Simulation summary

(101)-oriented Au2Sn surface [I4/mmm], t_film = 6.8 Å by r2SCAN+SOC -> calculated band gap 0.00 eV
Nb2CP MAX phase by WC -> density of states N(E) averaged over approximately E_F ± 0.4 eV 0.347 states/eV per atom
WPtAu [P4/nmm], (100) surface, 5.5 Å film by HSEsol -> density of states N(E) averaged over approximately E_F ± 0.2 eV 0.448 states/eV per atom
(100)-oriented ordered In0.2Al0.8N surface [I-4], t_film = 7.1 Å by DFT-PBEsol -> E_vac − E_VBM 5.80 eV
Sc2CuAg3Al6 [P-6m2] by DFT-PBEsol (remark: doubtful: the cell and its end members may not have kept one structure) -> mixing energy relative to ScCu2Al3 and ScAg2Al3 in the P6/mmm structure 8.031 meV/atom
Zn2Cr3O8 [C2/m] by hybrid DFT (HSE06) -> maximum site-projected spin moment 1.865 μ_B
Y2FeC4 [Ibam], Va(C) (q = 0) center (6-fold site), simulation box of 28 atoms by PBEsol+DMFT -> highest long-lived on-site d-electron moment in the paramagnetic (PM) phase 0.230 μ_B, max. instantaneous d moment 1.747 μ_B
PtAu4Ag [Cmmm], Va(Pt) (q = 0) center, simulation box of 36 atoms by hybrid DFT (HSE06) -> density of states N(E) averaged over approximately E_F ± 0.4 eV 0.242 states/eV per atom
GaSb [R-3m], neutral Sb vacancy, 28-atom cell, Ga-rich by hybrid DFT (HSE06) (remark: doubtful: it includes the strain energy of another functional's geometry) -> defect formation energy 2.35 eV
ordered LiAlSe0.5Te1.5 [C2] by AM05 -> cell volume per atom 28.3 A^3/atom
InGaTe3 [P1], Va(In) (q = 0) center, relative to the pure elements, supercell of 30 atoms by DFT (r2SCAN) -> defect formation energy 1.97 eV
In5AlAs4Sb2 [P1], Al(As) (q = 0) center (site 2 of 4), relative to the pure elements, supercell of 24 atoms by optB88-vdW (remark: doubtful: it includes the strain energy of another functional's geometry) -> defect formation energy 1.93 eV
ordered GaP0.25As0.5Sb0.25 [P-4m2] by GW (G0W0 from r2SCAN) -> calculated band gap 1.34 eV
Co3Al4 [R-3m] by DFT-PBEsol (remark: without LO-TO splitting) -> highest Γ-point phonon frequency 381 cm⁻¹
YPd3Au4 [Immm] by PET-OMat-S (machine-learned potential) (remark: without LO-TO splitting) -> highest Γ-point phonon frequency 175 cm⁻¹
Hf3PtSe8 [P-3m1], neutral Pt vacancy, 48-atom cell by r2SCAN+D3(BJ) -> average displacement of first-nearest-neighbor atoms away from the defect site -0.186 angstrom, maximum displacement of a host atom from its unrelaxed position 0.353 angstrom